Simulation summary

gaseous Hf(NMe2)3(O2CH)⁺, doublet, cation of: tris(dimethylamido)(formato)hafnium; ωB97X-D3(BJ); Hirshfeld charge on Hf 0.76 e; lowest Hirshfeld charge on a single dimethylamido ligand 0.01 e; most positive Hirshfeld fragment charge of a dimethylamido (NMe2) ligand 0.37 e; net Hirshfeld charge on the coordinated HCOO -0.14 e; Hirshfeld atomic spin population of hafnium -0.01; lowest spin population (Hirshfeld) on an individual dimethylamide ligand 0.04
gaseous Hf(GeH3)(NMe2)3, name: tris(dimethylamido)(germyl)hafnium; ωB97X-D3(BJ); Hirshfeld charge on Hf 0.60 e; Hirshfeld charge on the germyl ligand -0.26 e; net Hirshfeld charge of each dimethylamido group -0.11 e